Calculated properties

[r2SCAN+SOC] orthorhombic BeCdSe2 (Pmn21, No. 31), (100) surface plane, t_film = 11.7 Å: electron affinity χ = 3.6 eV
[r2SCAN] trigonal CdZn2S2Te (P3m1, No. 156), neutral v_Te center, cell size N_atoms = 24: average outward displacement of the defect's nearest neighbors = -0.299 Å, largest displacement magnitude among host-lattice atoms = 0.560 Å
[LDA] rhombohedral Ca2HgI4 (R-3m, No. 166): calculated widest band gap in the vicinity of the Fermi level = 3.113 eV, calculated energy of the lowest unoccupied state relative to the highest occupied state = 3.113 eV
[r2SCAN] rhombohedral In5GaAlP7 (R3m, No. 160), neutral v_P center (site 7 of 7), cell size N_atoms = 42 (remark: doubtful: the moment doesn't fit the electron count, so bands are partly filled on this k-mesh): total spin magnetic moment of the cell = 0.875 μ_B, largest single-site spin moment (m_max) = 0.097 μ_B
[HSE06] monoclinic SrMg5Se5S (Cm, No. 8): enthalpy of formation = -1.5 eV atom⁻¹
[r2SCAN+rVV10] tetragonal Sr2IrNi3Sn4 (P-4m2, No. 115), Pd_Ni center (4-fold site), 1-in-12 replacement: density of states within about 0.4 eV of the Fermi energy = 0.562 states/eV per atom
[LDA] monoclinic In3GaAs2Sb2 (C2/m, No. 12), (100) surface plane, t_film = 13.4 Å: density of states within about 0.2 eV of the Fermi energy = 0.344 states/eV per atom
[PET-OMAD-S (machine-learned potential)] monoclinic Pb7S2Se2Te3 (C2/m, No. 12), neutral Te_Se center, 42-atom supercell, referenced to the pure elements: E_form = 0.4 eV
[r2SCAN+SOC] orthorhombic Pd2CuSn (Pmmm, No. 47), Au_Pd center (site 3 of 5), 6.25% Au substitution: density of states within about 0.4 eV of the Fermi energy = 0.449 states/eV per atom
[PBEsol] rhombohedral CaMgSc4O8 (R3m, No. 160), Ti_Sc center (4-fold site), 1-in-16 replacement: total spin magnetic moment of the cell = 0.977 μ_B, largest single-site spin moment (m_max) = 0.486 μ_B
[r2SCAN+rVV10] SnGeTe2 (Pmc21), sheet, 3 layers (remark: doubtful): ionization potential (IP) = 3.8 eV
[PBEsol] rhombohedral Sc4IrCo2 (R-3m, No. 166): bulk elastic modulus = 111 GPa
[HSE06+D3] triclinic ordered ReS0.5Se1.5 (P-1, No. 2), two-dimensional crystal, 3L: cleavage energy Ecl = 0.3 J m⁻²
[r2SCAN] cubic dipalladium silicide (Fm-3m, No. 225), Bi_Si center, 1-in-8 replacement: density of states within about 0.4 eV of the Fermi energy = 0.499 states/eV per atom
[r2SCAN] monoclinic Si3Ge2Sn (Cm, No. 8), (010) surface plane, hydrogen-terminated film, 8.0 Å thick: E_surf with the bulk solid and H2 molecules as reference states = 0.217 J m⁻²
[r2SCAN] cubic ruthenium monohydride (Fm-3m, No. 225), Ti_Ru center, 1-in-16 replacement: density of states within about 0.4 eV of the Fermi energy = 0.562 states/eV per atom
[SCAN] Nb3MoRu2 (P4/mmm), neutral Nb-on-Ru antisite, 24-atom cell, from the pure elements (remark: doubtful: it includes the strain energy of another functional's geometry): E_form = -0.3 eV
[BEEF-vdW] triclinic Li2AgMnCl6 (P1, No. 1), neutral Cl_i center, cell size N_atoms = 30: calculated energy of the lowest unoccupied state relative to the highest occupied state = 0.036 eV
[PBEsol] rhombohedral LuWN3 (R3c, No. 161): enthalpy of formation = -1.1 eV atom⁻¹
[TM] trigonal V4CP2N (P-3m1, No. 164), S_N center, 1-in-4 replacement (remark: doubtful: it includes the strain energy of another functional's geometry): substitutional energy = 1.3 eV
[PBEsol] scheelite-type LuVO4 (I41/a), (101) surface, 13.5 Å film: ionization potential (IP) = 6.1 eV
[r2SCAN] tetragonal BaSrCa2Sb2O (I4mm, No. 107), As_O center, 1-in-5 replacement: a-axis lattice constant = 4.920 Å, length of lattice vector c = 17.61 Å, mean dopant–neighbour distance over the 5 closest atoms = 2.758 Å, volume change per atom = 4.114 %
[PET-MAD-S 1.6 (machine-learned potential)] rhombohedral Pt2AgCu4 (R3m, No. 160): G_VRH = 65.06 GPa, Young's modulus (Voigt–Reuss–Hill average) = 171.9 GPa, stiffness matrix element C11 = 283.1 GPa, stiffness matrix element C12 = 114.8 GPa, stiffness matrix element C13 = 101.5 GPa, stiffness matrix element C33 = 247.2 GPa
[r2SCAN] tetragonal Nb5W2 (I4/mmm, No. 139), neutral v_Nb center (site 2 of 3), W-rich case, periodic cell with 35 atoms: E_form = 4.0 eV
[PBEsol] orthorhombic Y2HfO5 (Cmcm, No. 63), (001) surface plane, t_film = 10.8 Å: surface formation energy = 1.4 J m⁻²
[PET-OMAD-S (machine-learned potential)] monoclinic ordered InP0.5As0.5 (Cm, No. 8), neutral v_As center (site 3 of 4), 32-atom supercell, referenced to the pure elements: E_form = 2.3 eV
[r2SCAN] monoclinic Y3Zn2Ga (C2/m, No. 12): V/N = 23 A^3/atom
[rev-vdW-DF2] triclinic Hf3Sn2Se5Te5 (P1, No. 1): density of states within about 0.4 eV of the Fermi energy = 0.236 states/eV per atom
[TM] monoclinic Sc6GeS5 (C2/m, No. 12): density of states within about 0.4 eV of the Fermi energy = 0.443 states/eV per atom
[r2SCAN+rVV10] orthorhombic Co5Cu7 (Cmmm, No. 65) (remark: doubtful: it includes the strain energy of another functional's geometry): enthalpy of formation = 0.1 eV atom⁻¹
[r2SCAN] monoclinic Cu2AlGaBr8 (C2, No. 5): onset energy of strong light absorption (abs. coeff. 10/μm) = 4.550 eV, reflectance (589 nm) = 12.16 %, RI at 589 nm = 2.071, extinction coefficient k at 589 nm = 0.001, RI at 193 nm = 2.213, extinction coefficient k at 193 nm = 0.446
[r2SCAN] tetragonal MnCu2Ga (P4/mmm, No. 123), Sn_Ga center, 1-in-8 replacement: density of states within about 0.4 eV of the Fermi energy = 0.366 states/eV per atom, near-EF spin polarization = -4.19 %, total spin magnetic moment of the cell = 0.266 μ_B, largest single-site spin moment (m_max) = 3.700 μ_B